Computed values

Q: What does r2SCAN+rVV10 give for Mg-doped wurtzite ZnO with Mg on 50% of cation sites, filling adjacent (0001) planes one after another (σ = 0, Zn24Mg24O48 cell, uniform +P → layered hexagonal → −P switching)?
A: The switched charge density along c divided by two (Ps) is 79.8 μC/cm2, the mean anion shift relative to the cation sublattice is 1.162 Å and the effective charge per anion over the polarisation reversal path is -2.01 e.

Q: What does PBEsol give for wurtzite Ga0.75Sc0.25N with B on 2.08% of the cation sites (stress-free, one quasi-random Ga35Sc12BN48 cell, uniform polarization reversal through the layered hexagonal structure)?
A: The switched charge density along c divided by two (Ps) is 121.5 μC/cm2.

Q: What does r2SCAN+rVV10 give for wurtzite GaN with Sc on 25% of the cation sites (stress-free, one quasi-random Ga36Sc12N48 cell, uniform polarization reversal through the layered hexagonal structure)?
A: The switched charge density along c divided by two (Ps) is 121.4 μC/cm2, the mean anion shift relative to the cation sublattice is 1.212 Å and the effective charge per anion over the polarisation reversal path is -3.00 e.

Q: What does PBEsol give for w-AlN:Sc with Sc at 8.33% of cation sites (zero stress, single Al44Sc4N48 SQS, homogeneous polarization switching via the nonpolar h-BN-like phase)?
A: The switched charge density along c divided by two (Ps) is 128.2 μC/cm2.

Task: estimate the r2SCAN result for wurtzite-type GaN ((0001) film, +1% biaxial strain, homogeneous polarization switching via the h-BN-like structure).
Answer: switched charge density along c divided by two (Ps) 129.8 μC/cm2

Task: estimate the PBEsol result for w-GaN:Sc with Sc at 33.3% of cation sites (biaxially strained (+3%) (0001) film, single Ga32Sc16N48 SQS, coherent polarization reversal through the layered hexagonal phase).
Answer: switched charge density along c divided by two (Ps) 99.4 μC/cm2

Task: estimate the PBEsol result for wurtzite Ga0.75Sc0.25N with Gd on 12.5% of the cation sites (stress-free, one quasi-random Ga30Sc12Gd6N48 cell, uniform polarization reversal through the layered hexagonal structure).
Answer: switched charge density along c divided by two (Ps) 107.8 μC/cm2

Q: What does PBEsol give for wurtzite GaN with B on 12.5% of the cation sites (stress-free, one quasi-random Ga42B6N48 cell, uniform polarization reversal through the layered hexagonal structure)?
A: The switched charge density along c divided by two (Ps) is 140.7 μC/cm2.

Q: What does LDA give for wurtzite GaN with Gd on 8.33% of the cation sites ((0001) film at +1% biaxial strain, one quasi-random Ga44Gd4N48 cell, uniform polarization reversal through the layered hexagonal structure)?
A: The switched charge density along c divided by two (Ps) is 125.2 μC/cm2.

Task: estimate the r2SCAN result for wurtzite-type AlN ((0001) film, -3% biaxial strain, homogeneous polarization switching via the h-BN-like structure).
Answer: switched charge density along c divided by two (Ps) 149.4 μC/cm2

Task: estimate the r2SCAN result for wurtzite AlN with Y on 8.33% of the cation sites (stress-free, one quasi-random Al44Y4N48 cell, uniform polarization reversal through the layered hexagonal structure).
Answer: switched charge density along c divided by two (Ps) 126.7 μC/cm2

Q: What does PBEsol give for wurtzite Al0.75Sc0.25N in which Zn replaces 8.33% of the cations and O replaces 8.33% of the anions (zero stress, single Al32Sc12Zn4N44O4 SQS, homogeneous polarization switching via the nonpolar h-BN-like phase)?
A: The switched charge density along c divided by two (Ps) is 112.4 μC/cm2.

Q: What does r2SCAN give for w-AlN:Gd with Gd at 33.3% of cation sites (biaxially strained (+1%) (0001) film, single Al32Gd16N48 SQS, coherent polarization reversal through the layered hexagonal phase)?
A: The switched charge density along c divided by two (Ps) is 102.9 μC/cm2.

Q: What does LDA give for w-AlN:B with B at 16.7% of cation sites (biaxially strained (-2%) (0001) film, single Al40B8N48 SQS, coherent polarization reversal through the layered hexagonal phase)?
A: The switched charge density along c divided by two (Ps) is 154.6 μC/cm2.

Q: What does LDA give for w-Ga0.75Sc0.25N:Y with Y at 2.08% of cation sites (zero stress, single Ga35Sc12YN48 SQS, homogeneous polarization switching via the nonpolar h-BN-like phase)?
A: The switched charge density along c divided by two (Ps) is 122.1 μC/cm2.

Q: What does PBEsol give for w-Al0.67Sc0.33N:Gd with Gd at 2.08% of cation sites (zero stress, single Al31Sc16GdN48 SQS, homogeneous polarization switching via the nonpolar h-BN-like phase)?
A: The switched charge density along c divided by two (Ps) is 106.9 μC/cm2.

Q: What does r2SCAN give for w-GaN:B with B at 4.17% of cation sites (biaxially strained (-1%) (0001) film, single Ga46B2N48 SQS, coherent polarization reversal through the layered hexagonal phase)?
A: The switched charge density along c divided by two (Ps) is 139.8 μC/cm2.

Task: estimate the r2SCAN+rVV10 result for the polar o-phase of ZrO2 (Pca2₁) (+3% biaxially strained (001) film, homogeneous polarization reversal by polar/spacer layer interchange) (remark: not checked against measurements).
Answer: switched charge density along c divided by two (Ps) 40.2 μC/cm2

Task: estimate the r2SCAN+rVV10 result for w-GaN:B with B at 16.7% of cation sites (zero stress, single Ga40B8N48 SQS, homogeneous polarization switching via the nonpolar h-BN-like phase).
Answer: switched charge density along c divided by two (Ps) 142.1 μC/cm2, mean anion shift relative to the cation sublattice 1.232 Å and effective charge per anion over the polarisation reversal path -2.96 e

Task: estimate the r2SCAN result for wurtzite GaN with Gd on 41.7% of the cation sites (stress-free, one quasi-random Ga28Gd20N48 cell, uniform polarization reversal through the layered hexagonal structure).
Answer: switched charge density along c divided by two (Ps) 101.8 μC/cm2

Q: What does r2SCAN+rVV10 give for w-AlN:Ga with Ga at 66.7% of cation sites (zero stress, single Ga32Al16N48 SQS, homogeneous polarization switching via the nonpolar h-BN-like phase)?
A: The switched charge density along c divided by two (Ps) is 135.2 μC/cm2, the mean anion shift relative to the cation sublattice is 1.250 Å and the effective charge per anion over the polarisation reversal path is -2.97 e.

Task: estimate the r2SCAN+rVV10 result for Sc-doped wurtzite AlN with Sc on 50% of cation sites, filling adjacent (0001) planes one after another (σ = 0, Al24Sc24N48 cell, uniform +P → layered hexagonal → −P switching).
Answer: switched charge density along c divided by two (Ps) 112.4 μC/cm2, mean anion shift relative to the cation sublattice 1.186 Å and effective charge per anion over the polarisation reversal path -2.90 e

Task: estimate the PBEsol result for w-AlN:Gd with Gd at 8.33% of cation sites (biaxially strained (0%) (0001) film, single Al44Gd4N48 SQS, coherent polarization reversal through the layered hexagonal phase).
Answer: switched charge density along c divided by two (Ps) 126.2 μC/cm2

Q: What does LDA give for wurtzite GaN with Sc on 50% of the cation sites ((0001) film at +3% biaxial strain, one quasi-random Ga24Sc24N48 cell, uniform polarization reversal through the layered hexagonal structure)?
A: The switched charge density along c divided by two (Ps) is 66.1 μC/cm2.

Task: estimate the LDA result for w-GaN:B with B at 2.08% of cation sites (zero stress, single Ga47BN48 SQS, homogeneous polarization switching via the nonpolar h-BN-like phase).
Answer: switched charge density along c divided by two (Ps) 137.7 μC/cm2

Q: What does r2SCAN+rVV10 give for w-AlN:B with B at 25% of cation sites (zero stress, single Al36B12N48 SQS, homogeneous polarization switching via the nonpolar h-BN-like phase)?
A: The switched charge density along c divided by two (Ps) is 145.0 μC/cm2, the mean anion shift relative to the cation sublattice is 1.121 Å and the effective charge per anion over the polarisation reversal path is -2.97 e.

Q: What does LDA give for w-Al0.75Sc0.25N:Ga with Ga at 16.7% of cation sites (biaxially strained (-1%) (0001) film, single Al28Sc12Ga8N48 SQS, coherent polarization reversal through the layered hexagonal phase)?
A: The switched charge density along c divided by two (Ps) is 125.9 μC/cm2.

Q: What does PBEsol give for w-GaN:B with B at 20.8% of cation sites (zero stress, single Ga38B10N48 SQS, homogeneous polarization switching via the nonpolar h-BN-like phase)?
A: The switched charge density along c divided by two (Ps) is 143.6 μC/cm2.

Task: estimate the r2SCAN result for wurtzite Al0.75Sc0.25N with Zn on 12.5% of the cation sites and compensating vacancies on 4.17% of the N sites (zero stress, single Al30Sc12Zn6N46 SQS, homogeneous polarization switching via the nonpolar h-BN-like phase).
Answer: switched charge density along c divided by two (Ps) 102.3 μC/cm2

Q: What does LDA give for wurtzite AlN with Sc on 33.3% of the cation sites, with the dopants filling adjacent basal planes in turn (stress-free, Al32Sc16N48 cell, uniform polarization reversal through the layered hexagonal structure)?
A: The switched charge density along c divided by two (Ps) is 119.3 μC/cm2.

Task: estimate the PBEsol result for wurtzite ZnO with Mg on 75% of the cation sites (stress-free, one quasi-random Mg36Zn12O48 cell, uniform polarization reversal through the layered hexagonal structure).
Answer: switched charge density along c divided by two (Ps) 76.7 μC/cm2

Q: What does PBEsol give for w-GaN:B with B at 16.7% of cation sites (biaxially strained (0%) (0001) film, single Ga40B8N48 SQS, coherent polarization reversal through the layered hexagonal phase)?
A: The switched charge density along c divided by two (Ps) is 142.2 μC/cm2.